Computed values

| Formula | Symmetry | Case | Theory | Result |
|---|---|---|---|---|
| TaNb5C6 | P-3m1 | - | HISS | DOS near EF (about ±0.4 eV) 0.262 states/eV per atom |
| Mn16Al15As | Fm-3m | - | HSE06 | DOS near EF (about ±0.4 eV) 0.353 states/eV per atom; DOS spin polarization near EF -47.31 %; largest local spin magnetic moment μ_spin 3.798 Bohr magnetons |
| PdAu2In | P4/mmm | Hg_Au center, 1/16 substitution | HISS | DOS near EF (about ±0.4 eV) 0.317 states/eV per atom |
| Ta2Ru5Al3 | P-1 | neutral Va_Ru center (site 2 of 3), 30-atom simulation cell | r2SCAN | DOS near EF (about ±0.4 eV) 0.419 states/eV per atom |
| MoSi2-type Au2Al | I4/mmm | Fe_Al center, 1/9 substitution | r2SCAN | DOS near EF (about ±0.4 eV) 0.252 states/eV per atom; DOS spin polarization near EF -7.92 %; M_tot per cell 3.694 Bohr magnetons; largest local spin magnetic moment μ_spin 3.375 Bohr magnetons |
| 1T-TaS2 | - | Pt_Ta center, 1/9 substitution | r2SCAN | DOS near EF (about ±0.4 eV) 0.437 states/eV per atom |
| NbMo5Pt2 | P-4m2 | - | rVV10 | DOS near EF (about ±0.4 eV) 1.066 states/eV per atom |
| PdSn2 | Fm-3m | neutral O_i center, 24-atom simulation cell | optB88-vdW | DOS near EF (about ±0.4 eV) 0.389 states/eV per atom |
| V7Ni | Im-3m | - | HSE06 | DOS near EF (about ±0.4 eV) 0.907 states/eV per atom |
| Fe5Si3 | P63/mcm | Pd substituting for Si, 8.33% Pd | SCAN+rVV10 | DOS near EF (about ±0.4 eV) 0.640 states/eV per atom; DOS spin polarization near EF -55.93 %; M_tot per cell 39.24 Bohr magnetons; largest local spin magnetic moment μ_spin 2.693 Bohr magnetons |
| AuCu2 | I4/mmm | - | r2SCAN | DOS near EF (about ±0.4 eV) 0.292 states/eV per atom |
| Au3Cu5 | Cmmm | Zn_Cu center (site 1 of 3), 1/20 substitution | HSE06 | DOS near EF (about ±0.4 eV) 0.213 states/eV per atom |
| L21 MgNi2Sb | - | Mn_Ni center, 1/16 substitution | HISS | DOS near EF (about ±0.4 eV) 0.260 states/eV per atom; DOS spin polarization near EF 1.67 %; M_tot per cell 4.538 Bohr magnetons; largest local spin magnetic moment μ_spin 4.275 Bohr magnetons |
| Sc2AgGa | Fm-3m | - | PBEsol | DOS near EF (about ±0.4 eV) 0.829 states/eV per atom |
| YMnCrSi2 | I-4m2 | La_Y center, 1/5 substitution | v2-sregTM | DOS near EF (about ±0.4 eV) 0.671 states/eV per atom; DOS spin polarization near EF 10.18 %; M_tot per cell 2.198 Bohr magnetons; largest local spin magnetic moment μ_spin 2.713 Bohr magnetons |
| Ni3Sn2Sb | Cmcm | - | r2SCAN+rVV10 | DOS near EF (about ±0.4 eV) 0.454 states/eV per atom |